[ωB97X-D3(BJ)] gaseous ZnEt2(OMe2)⁺, doublet, cation of: (dimethyl ether)diethylzinc: shortest centre–ligand Zn–C bond distance = 1.979 Å, longest Zn(center)–C(ligand) distance = 2.180 Å, Zn–O separation = 1.998 Å, C–Zn–C valence angle = 113 °, smallest C–Zn–O bond angle = 109 °, maximum C–Zn–O valence angle = 138 °
[HSE06] amorphous indium tin zinc oxide with In:Sn:Zn = 3:1:2 (remark: a learned potential made the glass; not checked against measurements): In weight in the highest occupied state = 3 %, Sn weight in the highest occupied state = 1 %, Zn weight in the highest occupied state = 11 %, O weight in the highest occupied state = 85 %